Computed values

formula, symmetry, system, functional, remark, result
zinc blende silicon carbide, -, "N_i defect, total magnetization (μB): 1 for q = +2, 0 for q = +1", HISS, "the spin is unsure; such barriers missed their lab check, and real ones can be far lower", "classical electron trapping barrier from configuration-coordinate potential energy curves, defect charge +2 before capture 1.00 eV; Eb (Marcus), electron capture, q = +2 1.08 eV; Eb,p (classical, CC diagram, q = +1 before capture) 0.00 eV; Marcus barrier height for hole trapping at the defect with charge +1 0.00 eV"
indium sesquioxide (In2O3), "Ia-3, cubic", "bixbyite-type, (011)[11-1] shear, remaining stresses relaxed", r²SCAN, -, volumetric strain at a shear strain of 1.4% 0.0 %; volumetric strain at a shear strain of 3.5% 0.0 %; volumetric strain at a shear strain of 7% -0.1 %; volumetric strain at a shear strain of 10.5% -0.2 %; volumetric strain at a shear strain of 14% -0.3 %; volumetric strain at a shear strain of 17.5% -0.4 %
a shorted capacitor of polar (Pca21) ZrO2 (001) between Ti-ended TiN(111) electrodes, -, "8 cation planes thick, rock-salt TiN strained to fit the film, abrupt single-domain model, polarization counted from cubic fluorite, with 1 O removed for each outermost cation at its top interface, at the bottom electrode", PBEsol with a finer k-mesh on r2SCAN+rVV10 geometries, "the same calculation in r2SCAN+rVV10 missed its lab check; a band edge is near the Fermi level in r2SCAN+rVV10, so carriers may spill into the film; electrons in the film probably pin an interface's barrier; includes any change in the interface's bonding", change in electron Schottky barrier height on polarization reversal (P away from minus toward the electrode) 0.47 eV
"zinc-blende ZnS(110) with one H2S per outermost Zn, two thirds intact and one third as SH + H", -, "Ti atom (in Cl3Ti; bonded to 3 Cl, and to S of the surface) of the adsorbed product of the step S-H* + TiCl4 → S-TiCl3* + HCl, coverage 0.82 × 10¹⁴ cm⁻²", r2SCAN on r2SCAN+rVV10 geometries, "the surface is metastable, as it has a lower form; the product may have lower forms", net Bader charge of the titanium atom in the ground state 1.90 e
the gas-phase ion-pair formation e⁻ + InMe(NEt2) → In(NEt2)⁺ + CH3⁻ + e⁻, -, -, CCSD(T)//ωB97X-D3(BJ), not checked against measurements, thermodynamic threshold (T = 0 K) 7.53 eV
beta-silicon nitride, -, "Rh_Si defect, charge +1, defect conc. 1E20 cm-3, w/o free-carrier scattering", PBEsol (partly with r2SCAN force constants) + T-matrix and Boltzmann transport, the same calculation in r2SCAN missed its lab check on dopants that give free carriers; this method makes the pure crystal's conductivity far too high, average mass-only phonon-defect scattering rate at 2 THz 1.4 ns⁻¹; average mass-only phonon-defect scattering rate at 3 THz 12 ns⁻¹; average mass-only phonon-defect scattering rate at 4 THz 45 ns⁻¹; average mass-only phonon-defect scattering rate at 6 THz 160 ns⁻¹; average mass-only phonon-defect scattering rate at 8 THz 79 ns⁻¹; average mass-only phonon-defect scattering rate at 12 THz 59 ns⁻¹
Mo36Si54N10 in the amorphous state, -, structure obtained by quenching the liquid, GGA-PBEsol, a learned potential made the glass, DOS at EF 0.43 states/(eV atom)
bulk crystalline SnF4, I4/mmm, etch reaction SnF4(s) + 4 CH3OH(g) → Sn(OCH3)4(g) + 4 HF(g), r2SCAN+rVV10, -, energy of the overall reaction per atom removed 3.39 eV